First-principles data

Q: What does r²SCAN shifted to the HSE06 gap give for Sr3Al3NbSi2O14 [P321]?
A: The refractive index in the long-wavelength limit is 1.75, the optical permittivity ε_opt is 3.05, the index of refraction n for 589 nm light is 1.77, the Δn (long-wavelength limit) is 0.025, the 589 nm birefringence is 0.027 and the constringence is 47.

Q: What does r²SCAN+rVV10 shifted to the HSE06 gap give for C16H39NaO6Si3 [#146]?
A: The refractive index in the long-wavelength limit is 1.59, the optical permittivity ε_opt is 2.52, the index of refraction n for 589 nm light is 1.60, the Δn (long-wavelength limit) is 0.016, the 589 nm birefringence is 0.018 and the constringence is 52.

Task: estimate the r²SCAN shifted to the HSE06 gap result for RbPHS3 [C2/m].
Answer: refractive index in the long-wavelength limit 2.07, optical permittivity ε_opt 4.29, index of refraction n for 589 nm light 2.15, Δn (long-wavelength limit) 0.175, 589 nm birefringence 0.210 and constringence 19

Q: What does r²SCAN+U shifted to the HSE06 gap give for In3CrF6 [#128]?
A: The refractive index in the long-wavelength limit is 2.04, the optical permittivity ε_opt is 4.15, the index of refraction n for 589 nm light is 2.16, the Δn (long-wavelength limit) is 0.006, the 589 nm birefringence is 0.011 and the direct optical absorption onset E_onset at 1 μm⁻¹ is 3.42 eV.

Q: What does r²SCAN+rVV10 shifted to the HSE06 gap give for C6H2N10O10 [P21/c]?
A: The refractive index in the long-wavelength limit is 1.78, the optical permittivity ε_opt is 3.17, the index of refraction n for 589 nm light is 1.83, the Δn (long-wavelength limit) is 0.161, the 589 nm birefringence is 0.196 and the constringence is 20.

Q: What does r²SCAN shifted to the HSE06 gap give for Ba5TaN5 [#57]?
A: The refractive index in the long-wavelength limit is 2.48, the optical permittivity ε_opt is 6.13, the index of refraction n for 589 nm light is 2.72, the Δn (long-wavelength limit) is 0.017, the 589 nm birefringence is 0.030 and the direct optical absorption onset E_onset at 1 μm⁻¹ is 2.43 eV.

Task: estimate the r²SCAN shifted to the HSE06 gap result for Fr3RbTe2O8 [#164].
Answer: refractive index in the long-wavelength limit 1.69, optical permittivity ε_opt 2.86, index of refraction n for 589 nm light 1.72, Δn (long-wavelength limit) 0.034, 589 nm birefringence 0.037 and constringence 39

Q: What does r²SCAN shifted to the HSE06 gap give for SrMg3SnN4 [#8]?
A: The refractive index in the long-wavelength limit is 2.30, the optical permittivity ε_opt is 5.30, the index of refraction n for 589 nm light is 2.53, the Δn (long-wavelength limit) is 0.082, the 589 nm birefringence is 0.061 and the direct optical absorption onset E_onset at 1 μm⁻¹ is 2.19 eV.

Q: What does r²SCAN+rVV10 shifted to the HSE06 gap give for NaLiGeBr4 [#74]?
A: The refractive index in the long-wavelength limit is 2.02, the optical permittivity ε_opt is 4.09, the index of refraction n for 589 nm light is 2.11, the Δn (long-wavelength limit) is 0.038, the 589 nm birefringence is 0.047 and the constringence is 16.

Q: What does r²SCAN+U+rVV10 shifted to the HSE06 gap give for Mn3TiO8 [#166]?
A: The refractive index in the long-wavelength limit is 2.43, the optical permittivity ε_opt is 5.89, the index of refraction n for 589 nm light is 2.57, the Δn (long-wavelength limit) is 0.516, the 589 nm birefringence is 0.600 and the constringence is 13.

Task: estimate the r²SCAN+rVV10 shifted to the HSE06 gap result for gibbsite Al(OH)3 [P21/c].
Answer: refractive index in the long-wavelength limit 1.56, optical permittivity ε_opt 2.45, index of refraction n for 589 nm light 1.57, Δn (long-wavelength limit) 0.024, 589 nm birefringence 0.024 and constringence 89
Measurements on it find a refractive index of 1.583 (bayerite, at 589 nm, single value) and a size of the birefringence of 0.023 (hydrargillite (gibbsite)).

Q: What does r²SCAN+rVV10 shifted to the HSE06 gap give for Rb2Sc2As2O [I4/mmm]?
A: The refractive index in the long-wavelength limit is 2.93, the optical permittivity ε_opt is 8.61, the index of refraction n for 589 nm light is 3.16, the Δn (long-wavelength limit) is 0.355, the 589 nm birefringence is 0.703 and the direct optical absorption onset E_onset at 1 μm⁻¹ is 0.84 eV.

Q: What does r²SCAN+U shifted to the HSE06 gap give for Mg30CoSnO32 [#123]?
A: The refractive index in the long-wavelength limit is 1.78, the optical permittivity ε_opt is 3.18, the index of refraction n for 589 nm light is 1.83, the Δn (long-wavelength limit) is 0.050, the 589 nm birefringence is 0.082 and the direct optical absorption onset E_onset at 1 μm⁻¹ is 3.17 eV.

Q: What does r²SCAN+rVV10 shifted to the HSE06 gap give for Mg2BrCl3 [#166]?
A: The refractive index in the long-wavelength limit is 1.74, the optical permittivity ε_opt is 3.03, the index of refraction n for 589 nm light is 1.76, the Δn (long-wavelength limit) is 0.021, the 589 nm birefringence is 0.022 and the constringence is 48.

Q: What does r²SCAN shifted to the HSE06 gap give for vlodavetsite (Ca2Al(SO4)2ClF2·4H2O)?
A: The refractive index in the long-wavelength limit is 1.54, the optical permittivity ε_opt is 2.38, the index of refraction n for 589 nm light is 1.55, the Δn (long-wavelength limit) is 0.051, the 589 nm birefringence is 0.053 and the constringence is 76.

Q: What does r²SCAN+U shifted to the HSE06 gap give for KNi2(SeO4)2(OH)·H2O [#8]?
A: The refractive index in the long-wavelength limit is 1.74, the optical permittivity ε_opt is 3.04, the index of refraction n for 589 nm light is 1.77, the Δn (long-wavelength limit) is 0.038, the 589 nm birefringence is 0.039 and the constringence is 46.

Task: estimate the r²SCAN+rVV10 shifted to the HSE06 gap result for K2P2S6 [#71].
Answer: refractive index in the long-wavelength limit 2.11, optical permittivity ε_opt 4.45, index of refraction n for 589 nm light 2.21, Δn (long-wavelength limit) 0.207, 589 nm birefringence 0.259 and direct optical absorption onset E_onset at 1 μm⁻¹ 2.91 eV

Task: estimate the r²SCAN shifted to the HSE06 gap result for Cu2MgF8 [#14].
Answer: refractive index in the long-wavelength limit 1.65, optical permittivity ε_opt 2.73, index of refraction n for 589 nm light 1.70, Δn (long-wavelength limit) 0.367, 589 nm birefringence 0.409 and constringence 20

Task: estimate the r²SCAN shifted to the HSE06 gap result for PdGeS [#29].
Answer: refractive index in the long-wavelength limit 4.55, optical permittivity ε_opt 20.7, index of refraction n for 589 nm light 4.90, Δn (long-wavelength limit) 0.194, 589 nm birefringence 0.774 and direct optical absorption onset E_onset at 1 μm⁻¹ 0.92 eV

Q: What does r²SCAN shifted to the HSE06 gap give for Cu5O2(SeO3)2Cl2 [P21/c]?
A: The refractive index in the long-wavelength limit is 2.09, the optical permittivity ε_opt is 4.39, the index of refraction n for 589 nm light is 2.21, the Δn (long-wavelength limit) is 0.097, the 589 nm birefringence is 0.124 and the constringence is 10.

Q: What does r²SCAN+rVV10 shifted to the HSE06 gap give for CaSn3Se4 [#6]?
A: The refractive index in the long-wavelength limit is 4.09, the optical permittivity ε_opt is 16.7, the index of refraction n for 589 nm light is 4.62, the Δn (long-wavelength limit) is 0.505, the 589 nm birefringence is 0.940 and the direct optical absorption onset E_onset at 1 μm⁻¹ is 0.80 eV.

Q: What does r²SCAN shifted to the HSE06 gap + SOC give for bismuth metaphosphate [#14]?
A: The refractive index in the long-wavelength limit is 1.74, the optical permittivity ε_opt is 3.03, the index of refraction n for 589 nm light is 1.77, the Δn (long-wavelength limit) is 0.018, the 589 nm birefringence is 0.019 and the constringence is 40.

Q: What does r²SCAN shifted to the HSE06 gap give for Rb4Y3InO8 [#166]?
A: The refractive index in the long-wavelength limit is 1.85, the optical permittivity ε_opt is 3.41, the index of refraction n for 589 nm light is 1.88, the Δn (long-wavelength limit) is 0.064, the 589 nm birefringence is 0.069 and the constringence is 37.

Q: What does r²SCAN shifted to the HSE06 gap give for Gd2NCl3 [#60]?
A: The refractive index in the long-wavelength limit is 2.01, the optical permittivity ε_opt is 4.04, the index of refraction n for 589 nm light is 2.06, the Δn (long-wavelength limit) is 0.043, the 589 nm birefringence is 0.050 and the constringence is 30.